crystal; case; theory; remark; smallest bond length d(O–Mo) [Å]; longest O–Mo bond length [Å]; bond length between surface O and adsorbate Hf [Å]
Mo(110)-(2×1) with 0.5 ML of O in threefold hollow sites; "surface O atom (bonded to 3 Mo, and to Hf of the adsorbate; 0.1 Å above the adsorbate-free surface's top heavy atom; one of 2 alike) beside reacted Hf(NMe2)4 (split into C6H18HfN3 (on Mo and O) and C2H6N (on Mo)), adsorbed at a surface density of 0.89 × 10¹⁴ per cm²"; r2SCAN+rVV10; other products may be lower; 2.06; 2.18; 2.19